DFT results

When GeBi2Se2Te2 (space group R-3m) is calculated with SevenNet-l3i5 (machine-learned potential) (remark: doubtful: it relaxed to a cell whose proportions differ from the given one's by over 8%), the ΔHf is -0.07 eV atom⁻¹.
We ran GGA-PBE on YNi2Ga (space group Pnma) and found that its ΔHf is -0.53 eV atom⁻¹.
When ZrRuGe2Si2 (space group C2) is calculated with MACE-MPA-0 (machine-learned potential), the ΔHf is -0.26 eV atom⁻¹.
We ran GGA-PBE on InLaAs (space group I41md) and found that its ΔHf is -0.74 eV atom⁻¹.
We ran DFT-LDA on HfTiSi2O8 (space group I-4m2) (remark: doubtful: it includes the strain energy of another functional's geometry) and found that its ΔHf is -3.48 eV atom⁻¹.
We ran PET-OMat-S (machine-learned potential) on NiPdPtMn (space group Pmmm) and found that its ΔHf is -0.25 eV atom⁻¹.
When SnPb2Se3 (space group Cmcm) is calculated with r²SCAN (remark: doubtful: it includes the strain energy of another functional's geometry), the ΔHf is -0.57 eV atom⁻¹.
We ran r²SCAN on ordered MoSe0.25Te1.75 (space group P3m1) (remark: doubtful: it includes the strain energy of another functional's geometry) and found that its ΔHf is -0.36 eV atom⁻¹.
When BiLiO3 (space group R-3c) is calculated with revPBE, the ΔHf is -0.96 eV atom⁻¹.
We ran GGA-PBE on NbBiSn2O6 (space group P4/mmm) and found that its ΔHf is -1.42 eV atom⁻¹.
We ran GGA-PBEsol on ZnPbS2 (space group R-3m) and found that its ΔHf is -0.51 eV atom⁻¹.
When NaCl-type SnS is calculated with PET-OMat-S (machine-learned potential), the ΔHf is -0.42 eV atom⁻¹. When SnS (Pnma) is measured, the formation enthalpy is -100 kJ/mol (298 K).
We ran vdW-DF2 on ordered GaP0.6As0.4 (space group R3m) (remark: doubtful: it includes the strain energy of another functional's geometry) and found that its ΔHf is -0.33 eV atom⁻¹.
We ran GGA-PBEsol on SnPbGe2 (space group Cm) and found that its ΔHf is 0.17 eV atom⁻¹.
When HfTi2N3 (space group P-3m1) is calculated with r²SCAN (remark: doubtful: it includes the strain energy of another functional's geometry), the ΔHf is -1.96 eV atom⁻¹.
When SnGe3C4 (space group P3m1) is calculated with MACE-MPA-0 (machine-learned potential), the ΔHf is 0.51 eV atom⁻¹.
When InAuNi2Sb (space group P3m1) is calculated with WC, the ΔHf is -0.11 eV atom⁻¹.
When BiAuTe2 (space group P3m1) is calculated with GGA-PBEsol, the ΔHf is 0.07 eV atom⁻¹.
When ordered Ga0.5Al0.5P (space group R3m) is calculated with DFT-LDA, the ΔHf is -0.34 eV atom⁻¹.
When Cu2Na2SeTe (space group P4mm) is calculated with PET-OMAD-S (machine-learned potential), the ΔHf is -0.50 eV atom⁻¹.
We ran LAK on ordered Ta0.25Nb0.75N (space group C2/m) (remark: doubtful: it includes the strain energy of another functional's geometry) and found that its ΔHf is -1.04 eV atom⁻¹.
When Sr3AsBi (space group Pm-3m) is calculated with r²SCAN, the ΔHf is -1.08 eV atom⁻¹.
When Nb3Ti3C4 (space group P-3m1) is calculated with vdW-DF (remark: doubtful: it includes the strain energy of another functional's geometry), the ΔHf is -0.61 eV atom⁻¹.
We ran PET-MAD-S 1.6 (machine-learned potential) on Al2InGaN4 (space group P4/mmm) and found that its ΔHf is -0.61 eV atom⁻¹.
We ran r²SCAN+D3(BJ)-ATM on ScCuSbCl (space group R3m) (remark: doubtful: it includes the strain energy of another functional's geometry) and found that its ΔHf is -0.78 eV atom⁻¹.
When MoTaSe2Te2 (space group P-6m2) is calculated with r²SCAN+rVV10 (remark: doubtful: it includes the strain energy of another functional's geometry), the ΔHf is -0.48 eV atom⁻¹.
When Mo3Al5 (space group Pmmm) is calculated with MACE-MPA-0 (machine-learned potential) (remark: doubtful: it relaxed to a cell whose proportions differ from the given one's by over 8%), the ΔHf is -0.14 eV atom⁻¹.
We ran r²SCAN on In5AlSb6 (space group Cm) and found that its ΔHf is -0.24 eV atom⁻¹.
When YLu (space group R-3m) is calculated with SevenNet-l3i5 (machine-learned potential), the ΔHf is 0.02 eV atom⁻¹.
When Sr2HfPbO6 (space group Pmm2) is calculated with GGA-PBE (remark: doubtful: it includes the strain energy of another functional's geometry), the ΔHf is -2.48 eV atom⁻¹.
We ran GGA-PBE on Ga4CoSm (space group Cmcm) and found that its ΔHf is -0.50 eV atom⁻¹.
When CrV2CGe (space group Cmcm) is calculated with GGA-PBE, the ΔHf is -0.34 eV atom⁻¹.